Simulation summary

Cd4Zn2STe5 [Cm], Sb replacing Te (Sb_Te) (site 1 of 5), 1 in every 15 substituted | N12 (remark: doubtful: it includes the strain energy of another functional's geometry) | substitution energy E_sub: 1.66 eV
Sc6As5Te [C2/m], W substituting for Sc (site 2 of 2), 1 in 18 | HSE06 (remark: doubtful: it includes the strain energy of another functional's geometry) | substitution energy E_sub: 5.04 eV
MgAg2SnSe4 [I-4], Bi replacing Sn (Bi_Sn), 1 in every 4 substituted | r2SCAN | substitution energy E_sub: 1.25 eV
CeFe2P2 [I4/mmm], Li replacing Ce (Li_Ce), 1 in every 5 substituted | r2SCAN | substitution energy E_sub: 2.30 eV
Ag2ZnSnS3Te [P1], As replacing S (As_S) (site 2 of 2), 1 in every 15 substituted | r2SCAN | substitution energy E_sub: 1.53 eV
Ba2Ag2NiO2Se2 [I4/mmm], S replacing Se (S_Se), 1 in every 8 substituted | PBEsol | substitution energy E_sub: -0.11 eV
Ta4Al3 [P6/mmm], Hf replacing Ta (Hf_Ta) (8-fold site), 1 in every 16 substituted | r2SCAN | substitution energy E_sub: -0.02 eV
LaZrTe3 [C2/m], Hf replacing Zr (Hf_Zr), 1 in every 6 substituted | r2SCAN | substitution energy E_sub: 0.39 eV
Hf3Zr2S6Se4 [P3m1], La substituting for Zr (next to 6 S), 1 in 6 | r2SCAN+D3(BJ) | substitution energy E_sub: 0.90 eV
PtAg3 [Pm-3m], Lu replacing Pt (Lu_Pt), 1 in every 8 substituted | PET-MAD-S 1.6 (machine-learned potential) | substitution energy E_sub: -0.76 eV
L12 VRh3, Nb replacing vanadium (Nb_V), 1 in every 8 substituted | HSE06 | substitution energy E_sub: -0.71 eV
Fe3O4 [I41/amd], Ru substituting for Fe (6-fold site), 1 in 12 | r2SCAN | substitution energy E_sub: 1.37 eV
rock salt lead telluride, Ta replacing Pb (Ta_Pb), 1 in every 16 substituted | PBEsol (remark: doubtful) | substitution energy E_sub: 2.81 eV
Nb2CSi [P63/mmc], V substituting for Nb, 1 in 16 | r2SCAN+SOC | substitution energy E_sub: 0.34 eV
FePtPd2Ni4 [Pmmm], Au replacing Ni (Au_Ni) (next to 4 Ni, 4 Pd and 4 Pt), 1 in every 16 substituted | TM (remark: doubtful: it includes the strain energy of another functional's geometry) | substitution energy E_sub: 0.33 eV
VWCr2 [P4/mmm], Ta replacing W (Ta_W), 1 in every 8 substituted | HSE06 | substitution energy E_sub: 0.23 eV